crystal & symmetry & functional & result \\
\hline
LaFe$_9$Ge$_4$ & I4/mcm & DFT (r2SCAN) & EFG tensor eigenvalue V$_{zz}$ for La -4.31 ×10²¹ V/m²; asymmetry parameter of the electric field gradient at La 0.00; La NQCC (absolute value) 21.5 MHz; La NQR frequency ν$_{NQR}$ (highest line) 4.61 MHz; EFG tensor eigenvalue V$_{zz}$ for Ge -6.01 ×10²¹ V/m²; asymmetry parameter of the electric field gradient at Ge 0.95 \\
Sc$_5$Bi$_2$As$_2$ & Cmce & DFT (r2SCAN) & EFG tensor eigenvalue V$_{zz}$ for Bi -16.7 ×10²¹ V/m²; asymmetry parameter of the electric field gradient at Bi 0.74; Bi NQCC (absolute value) 171 MHz; Bi NQR frequency ν$_{NQR}$ (highest line) 27.2 MHz; EFG tensor eigenvalue V$_{zz}$ for As 2.03 ×10²¹ V/m²; asymmetry parameter of the electric field gradient at As 0.05 \\
LaPd5Sn2 & Immm & DFT (r2SCAN) & EFG tensor eigenvalue V$_{zz}$ for La -9.34 ×10²¹ V/m²; asymmetry parameter of the electric field gradient at La 0.65; La NQCC (absolute value) 46.5 MHz; La NQR frequency ν$_{NQR}$ (highest line) 9.52 MHz; EFG tensor eigenvalue V$_{zz}$ for Sn 13.5 ×10²¹ V/m²; asymmetry parameter of the electric field gradient at Sn 0.65 \\
C7H7NO3 & P-1 & r2SCAN+rVV10 & EFG tensor eigenvalue V$_{zz}$ for N -2.82 ×10²¹ V/m²; asymmetry parameter of the electric field gradient at N 0.13; N NQCC (absolute value) 1.39 MHz; N NQR frequency ν$_{NQR}$ (highest line) 1.09 MHz \\
PtGe & C2/m & DFT (r2SCAN) & EFG tensor eigenvalue V$_{zz}$ for Ge 7.04 ×10²¹ V/m²; asymmetry parameter of the electric field gradient at Ge 0.27; Ge NQCC (absolute value) 33.4 MHz; Ge NQR frequency ν$_{NQR}$ (highest line) 5.53 MHz \\
BaCuInSe3 & Cmcm & r2SCAN+rVV10 & EFG tensor eigenvalue V$_{zz}$ for Ba -1.52 ×10²¹ V/m²; asymmetry parameter of the electric field gradient at Ba 0.15; Ba NQCC (absolute value) 8.69 MHz; Ba NQR frequency ν$_{NQR}$ (highest line) 4.36 MHz; EFG tensor eigenvalue V$_{zz}$ for Cu -1.48 ×10²¹ V/m²; asymmetry parameter of the electric field gradient at Cu 0.67 \\
NaLaCd2O4 & I4/mmm & DFT (r2SCAN) & EFG tensor eigenvalue V$_{zz}$ for Na 0.017 ×10²¹ V/m²; asymmetry parameter of the electric field gradient at Na 0.00; Na NQCC (absolute value) 0.042 MHz; Na NQR frequency ν$_{NQR}$ (highest line) 0.021 MHz; EFG tensor eigenvalue V$_{zz}$ for La 3.89 ×10²¹ V/m²; asymmetry parameter of the electric field gradient at La 0.00 \\
LaNi2SnGe & P4/nmm & DFT (r2SCAN) & EFG tensor eigenvalue V$_{zz}$ for Ge -0.49 ×10²¹ V/m²; asymmetry parameter of the electric field gradient at Ge 0.00; Ge NQCC (absolute value) 2.32 MHz; Ge NQR frequency ν$_{NQR}$ (highest line) 0.386 MHz \\
Y$_8$P$_3$NTe$_4$ & R$\bar{3}$m & DFT (r2SCAN) & EFG tensor eigenvalue V$_{zz}$ for P -0.76 ×10²¹ V/m²; asymmetry parameter of the electric field gradient at P 0.85; EFG tensor eigenvalue V$_{zz}$ for N 0.09 ×10²¹ V/m²; asymmetry parameter of the electric field gradient at N 0.00; N NQCC (absolute value) 0.045 MHz; N NQR frequency ν$_{NQR}$ (highest line) 0.034 MHz \\
Eu$_6$AsO$_{12}$ & R$\bar{3}$ & DFT (r2SCAN) & EFG tensor eigenvalue V$_{zz}$ for As 1.90 ×10²¹ V/m²; asymmetry parameter of the electric field gradient at As 0.00; As NQCC (absolute value) 14.3 MHz; As NQR frequency ν$_{NQR}$ (highest line) 7.14 MHz \\
Na$_2$Cu$_2$PoO$_6$ & C2/m & r2SCAN+U & EFG tensor eigenvalue V$_{zz}$ for Na -0.85 ×10²¹ V/m²; asymmetry parameter of the electric field gradient at Na 0.99; Na NQCC (absolute value) 2.15 MHz; Na NQR frequency ν$_{NQR}$ (highest line) 1.24 MHz; EFG tensor eigenvalue V$_{zz}$ for Cu -13.7 ×10²¹ V/m²; asymmetry parameter of the electric field gradient at Cu 0.14 \\
Zr$_2$Co$_3$Ga & P6$_3$/mmc & DFT (r2SCAN) & EFG tensor eigenvalue V$_{zz}$ for Zr -0.07 ×10²¹ V/m²; asymmetry parameter of the electric field gradient at Zr 0.00; Zr NQCC (absolute value) 0.304 MHz; Zr NQR frequency ν$_{NQR}$ (highest line) 0.091 MHz; EFG tensor eigenvalue V$_{zz}$ for Co -2.10 ×10²¹ V/m²; asymmetry parameter of the electric field gradient at Co 0.88 \\
CaPd3S4 & Pm-3n & DFT (r2SCAN) & EFG tensor eigenvalue V$_{zz}$ for Ca 0.00 ×10²¹ V/m²; EFG tensor eigenvalue V$_{zz}$ for S -16.0 ×10²¹ V/m²; asymmetry parameter of the electric field gradient at S 0.00; S NQCC (absolute value) 26.9 MHz; S NQR frequency ν$_{NQR}$ (highest line) 13.4 MHz \\
BaLu$_2$CoO$_5$ & Pnma & r2SCAN+U & EFG tensor eigenvalue V$_{zz}$ for Ba 10.1 ×10²¹ V/m²; asymmetry parameter of the electric field gradient at Ba 0.23; Ba NQCC (absolute value) 57.8 MHz; Ba NQR frequency ν$_{NQR}$ (highest line) 29.1 MHz; EFG tensor eigenvalue V$_{zz}$ for Co 10.1 ×10²¹ V/m²; asymmetry parameter of the electric field gradient at Co 0.53 \\
C$_{12}$H$_{10}$CoN$_8$ & P$\bar{1}$ & r2SCAN+rVV10 & EFG tensor eigenvalue V$_{zz}$ for Co 10.9 ×10²¹ V/m²; asymmetry parameter of the electric field gradient at Co 0.39; Co NQCC (absolute value) 111 MHz; Co NQR frequency ν$_{NQR}$ (highest line) 23.4 MHz \\
TlThCl$_5$ & Immm & r2SCAN+rVV10 & EFG tensor eigenvalue V$_{zz}$ for Tl 8.29 ×10²¹ V/m²; asymmetry parameter of the electric field gradient at Tl 0.32; EFG tensor eigenvalue V$_{zz}$ for Th 33.1 ×10²¹ V/m²; asymmetry parameter of the electric field gradient at Th 0.16; Th NQCC (absolute value) 2487 MHz; Th NQR frequency ν$_{NQR}$ (highest line) 742 MHz \\
La$_5$Y$_3$S$_8$ & R$\bar{3}$m & DFT (r2SCAN) & EFG tensor eigenvalue V$_{zz}$ for Y 0.71 ×10²¹ V/m²; asymmetry parameter of the electric field gradient at Y 0.72 \\
Ba$_4$LaS$_5$ & I4/m & r2SCAN+rVV10 & EFG tensor eigenvalue V$_{zz}$ for Ba 4.19 ×10²¹ V/m²; asymmetry parameter of the electric field gradient at Ba 0.08; Ba NQCC (absolute value) 23.9 MHz; Ba NQR frequency ν$_{NQR}$ (highest line) 12.0 MHz; EFG tensor eigenvalue V$_{zz}$ for La 9.72 ×10²¹ V/m²; asymmetry parameter of the electric field gradient at La 0.00 \\
CeCuGe & P6$_3$/mmc & DFT (r2SCAN) & EFG tensor eigenvalue V$_{zz}$ for Cu 8.02 ×10²¹ V/m²; asymmetry parameter of the electric field gradient at Cu 0.00; Cu NQCC (absolute value) 42.7 MHz; Cu NQR frequency ν$_{NQR}$ (highest line) 21.3 MHz; EFG tensor eigenvalue V$_{zz}$ for Ge -2.23 ×10²¹ V/m²; asymmetry parameter of the electric field gradient at Ge 0.00 \\
Pd$_{13}$As$_2$ & P$\bar{1}$ & DFT (r2SCAN) & EFG tensor eigenvalue V$_{zz}$ for As -4.30 ×10²¹ V/m²; asymmetry parameter of the electric field gradient at As 0.46; As NQCC (absolute value) 32.3 MHz; As NQR frequency ν$_{NQR}$ (highest line) 16.7 MHz \\
C$_{32}$H$_{16}$Cl$_2$GeN$_8$ & P$\bar{1}$ & r2SCAN+rVV10 & EFG tensor eigenvalue V$_{zz}$ for Ge 4.95 ×10²¹ V/m²; asymmetry parameter of the electric field gradient at Ge 0.26; Ge NQCC (absolute value) 23.4 MHz; Ge NQR frequency ν$_{NQR}$ (highest line) 3.89 MHz; EFG tensor eigenvalue V$_{zz}$ for Cl 16.5 ×10²¹ V/m²; asymmetry parameter of the electric field gradient at Cl 0.04 \\
VWMn2 & P4/mmm & DFT (r2SCAN) & EFG tensor eigenvalue V$_{zz}$ for V -0.15 ×10²¹ V/m²; asymmetry parameter of the electric field gradient at V 0.00; V NQCC (absolute value) 0.188 MHz; V NQR frequency ν$_{NQR}$ (highest line) 0.040 MHz; EFG tensor eigenvalue V$_{zz}$ for W 5.59 ×10²¹ V/m²; asymmetry parameter of the electric field gradient at W 0.00 \\
Ca$_4$AlN & Cmcm & r2SCAN+rVV10 & EFG tensor eigenvalue V$_{zz}$ for Al -1.07 ×10²¹ V/m²; asymmetry parameter of the electric field gradient at Al 0.58; Al NQCC (absolute value) 3.78 MHz; Al NQR frequency ν$_{NQR}$ (highest line) 1.07 MHz; EFG tensor eigenvalue V$_{zz}$ for N 1.49 ×10²¹ V/m²; asymmetry parameter of the electric field gradient at N 0.56 \\
RbCO & I4/mmm & DFT (r2SCAN) & EFG tensor eigenvalue V$_{zz}$ for Rb 2.34 ×10²¹ V/m²; asymmetry parameter of the electric field gradient at Rb 0.00; Rb NQCC (absolute value) 7.55 MHz; Rb NQR frequency ν$_{NQR}$ (highest line) 3.78 MHz; EFG tensor eigenvalue V$_{zz}$ for C 0.64 ×10²¹ V/m²; asymmetry parameter of the electric field gradient at C 0.00 \\